Simulation summary

r2SCAN meta-GGA predicts that Hf2Zr3N5 (I4/mmm) has a density of electronic states g(E) within roughly 0.4 eV on either side of the Fermi level of 0.309 states/eV per atom.
HSEsol gives Sn₃Te₄ (R3̄m) a density of electronic states g(E) within roughly 0.4 eV on either side of the Fermi level of 0.426 states/eV per atom.